Simulation summary

[r2SCAN meta-GGA] Ag2RuSc8 (C2/m, no. 12): average interband contribution to Im(ε) in the 800–2500 nm range = 36
[r²SCAN+rVV10] CTa2Te2 (P-3m1, no. 164): average interband contribution to Im(ε) in the 800–2500 nm range = 24